rev-vdW-DF2 predicts that the reaction SiBr3I* → SiBr2I* + Br* on Si-terminated TaSi2(10-12) (remark: not checked against measurements) has a reaction energy E_rxn, non-interacting separate adsorbates of -1.55 eV. ωB97X-D3(BJ) gives gaseous Hf(NHSi(NH2)3)(CH3)Cp2 a net dipole moment of 0.94 D. r2SCAN + harmonic transition-state theory gives hydrogen hopping between interstitial positions in TiAl in P4/mmm, tetragonal (tunneling neglected, fastest direction, which lies in the (001) plane, at 1 bar H2, assuming a dilute solution and no compound formation) (remark: not checked against measurements; run without spin, though r2SCAN would give the crystal moments) a log₁₀ of the permeability Φ (atoms m⁻¹ s⁻¹) at 400 °C of 15.7 and a log₁₀ of the permeability Φ (atoms m⁻¹ s⁻¹) at 800 °C of 17.0. HSE06 predicts that a tin-on-tellurium substitution (SnTe) in hexagonal MoTe2 has a charge-state transition level (0/1-) referenced to the VBM of 0.69 eV and a charge-state transition level (0/1-) under the CBM of 0.52 eV.